[r2SCAN+rVV10] adsorbate-free Ru (0001) facet, surface Ru atom (bonded to 9 Ru, and to N of the adsorbate; 0.1 Å above the adsorbate-free surface's top heavy atom) beside intact adsorbed tBuNH2, 0.99 nm⁻² coverage: shortest Ru–Ru bond length = 2.62 Å, longest Ru–Ru bond length = 2.74 Å, surface–adsorbate Ru–N bond length = 2.22 Å